DFT results

CaGa2Al2 (space group I4/mmm) / r2SCAN / plasma energy 4.52 eV / Fermi velocity v_F (rms) 7.11 ×10⁵ m/s / ρ_0λ product 19.2 ×10⁻¹⁶ Ω m² / plasma frequency along the direction where it is lowest 3.06 eV / largest principal plasma frequency 5.10 eV / ρλ product along the best axis 15.9 ×10⁻¹⁶ Ω m²
Ba₄Al₃TiO₄(PO₄)₄F₄ (space group P1̄, triclinic) / r2SCAN / plasma energy 0.21 eV / Fermi velocity v_F (rms) 0.63 ×10⁵ m/s / ρ_0λ product 751 ×10⁻¹⁶ Ω m² / plasma frequency along the direction where it is lowest 0.01 eV / largest principal plasma frequency 0.30 eV / ρλ product along the best axis 368 ×10⁻¹⁶ Ω m²
Sr₂Pt₃InGe₄ (space group P4̄m2, tetragonal) / r2SCAN / plasma energy 4.80 eV / Fermi velocity v_F (rms) 7.15 ×10⁵ m/s / ρ_0λ product 15.7 ×10⁻¹⁶ Ω m² / plasma frequency along the direction where it is lowest 3.77 eV / largest principal plasma frequency 5.23 eV / ρλ product along the best axis 13.3 ×10⁻¹⁶ Ω m²
LaSc₅Zn₄ (space group P4/mmm, tetragonal) / r2SCAN / plasma energy 3.52 eV / Fermi velocity v_F (rms) 3.30 ×10⁵ m/s / ρ_0λ product 14.6 ×10⁻¹⁶ Ω m² / plasma frequency along the direction where it is lowest 1.98 eV / largest principal plasma frequency 4.07 eV / ρλ product along the best axis 11.3 ×10⁻¹⁶ Ω m²
Y₄SiTe₃ (space group Cmmm, orthorhombic) / r2SCAN+rVV10 / plasma energy 3.43 eV / Fermi velocity v_F (rms) 5.64 ×10⁵ m/s / ρ_0λ product 24.9 ×10⁻¹⁶ Ω m² / plasma frequency along the direction where it is lowest 3.27 eV / largest principal plasma frequency 3.66 eV / ρλ product along the best axis 22.4 ×10⁻¹⁶ Ω m²
Nb3PdAu (space group I4mm) / r2SCAN / plasma energy 4.08 eV / Fermi velocity v_F (rms) 4.66 ×10⁵ m/s / ρ_0λ product 14.7 ×10⁻¹⁶ Ω m² / plasma frequency along the direction where it is lowest 3.00 eV / largest principal plasma frequency 4.53 eV / ρλ product along the best axis 11.8 ×10⁻¹⁶ Ω m²
Sc6BiSb5 (space group C2/m) / r2SCAN+rVV10 / plasma energy 2.66 eV / Fermi velocity v_F (rms) 6.88 ×10⁵ m/s / ρ_0λ product 48.7 ×10⁻¹⁶ Ω m² / plasma frequency along the direction where it is lowest 2.61 eV / largest principal plasma frequency 2.70 eV / ρλ product along the best axis 47.3 ×10⁻¹⁶ Ω m²
Nb₆WSn (space group Pm3̄, cubic) / r2SCAN / plasma energy 3.00 eV / Fermi velocity v_F (rms) 3.30 ×10⁵ m/s / ρ_0λ product 19.0 ×10⁻¹⁶ Ω m²
Ni5IrGa6 (space group C2/m) / r2SCAN / plasma energy 5.01 eV / Fermi velocity v_F (rms) 4.91 ×10⁵ m/s / ρ_0λ product 10.8 ×10⁻¹⁶ Ω m² / plasma frequency along the direction where it is lowest 4.56 eV / largest principal plasma frequency 5.41 eV / ρλ product along the best axis 9.66 ×10⁻¹⁶ Ω m²
Rh3Cu5 (space group R-3m) / r2SCAN / plasma energy 5.21 eV / Fermi velocity v_F (rms) 3.96 ×10⁵ m/s / ρ_0λ product 7.87 ×10⁻¹⁶ Ω m² / plasma frequency along the direction where it is lowest 4.82 eV / largest principal plasma frequency 5.39 eV / ρλ product along the best axis 7.70 ×10⁻¹⁶ Ω m²
Sc₂ZrRu₃ (space group P3̄m1, trigonal) / r2SCAN / plasma energy 6.26 eV / Fermi velocity v_F (rms) 6.90 ×10⁵ m/s / ρ_0λ product 9.14 ×10⁻¹⁶ Ω m² / plasma frequency along the direction where it is lowest 6.05 eV / largest principal plasma frequency 6.64 eV / ρλ product along the best axis 8.28 ×10⁻¹⁶ Ω m²
EuAuSn (space group Imm2, orthorhombic) / r2SCAN / plasma energy 1.52 eV / Fermi velocity v_F (rms) 2.12 ×10⁵ m/s / ρ_0λ product 51.6 ×10⁻¹⁶ Ω m² / plasma frequency along the direction where it is lowest 0.90 eV / largest principal plasma frequency 1.76 eV / ρλ product along the best axis 37.7 ×10⁻¹⁶ Ω m²
Mn₆O₁₁F (space group C2, monoclinic) / r2SCAN+U / plasma energy 1.92 eV / Fermi velocity v_F (rms) 3.48 ×10⁵ m/s / ρ_0λ product 48.8 ×10⁻¹⁶ Ω m² / plasma frequency along the direction where it is lowest 1.25 eV / largest principal plasma frequency 2.48 eV / ρλ product along the best axis 32.7 ×10⁻¹⁶ Ω m²
Sn₃Sb₂Se₆ (space group P3̄, trigonal) / r2SCAN+rVV10 / plasma energy 0.48 eV / Fermi velocity v_F (rms) 3.12 ×10⁵ m/s / ρ_0λ product 852 ×10⁻¹⁶ Ω m² / plasma frequency along the direction where it is lowest 0.46 eV / largest principal plasma frequency 0.51 eV / ρλ product along the best axis 740 ×10⁻¹⁶ Ω m²
WFeCo (space group Imma, orthorhombic) / r2SCAN / plasma energy 3.86 eV / Fermi velocity v_F (rms) 2.50 ×10⁵ m/s / ρ_0λ product 9.32 ×10⁻¹⁶ Ω m² / plasma frequency along the direction where it is lowest 3.59 eV / largest principal plasma frequency 4.01 eV / ρλ product along the best axis 8.51 ×10⁻¹⁶ Ω m²
Mg₆In₁₂Ga (space group R3̄, rhombohedral) / r2SCAN / plasma energy 5.92 eV / Fermi velocity v_F (rms) 8.90 ×10⁵ m/s / ρ_0λ product 13.3 ×10⁻¹⁶ Ω m² / plasma frequency along the direction where it is lowest 5.91 eV / largest principal plasma frequency 5.94 eV / ρλ product along the best axis 13.2 ×10⁻¹⁶ Ω m²